Simulation summary

According to PBE0@PBE, ordered Ga0.4Al0.6P0.6As0.4 (Cm, No. 8) (-4.5% biaxial strain in the (100) plane) has a computed VBM–CBM gap of 2.2 eV.
According to GGA-PBEsol, Mg2ZrO4 (Imma, No. 74) (+2% uniaxial strain along [010]) has a computed lowest direct bandgap of 3.954 eV.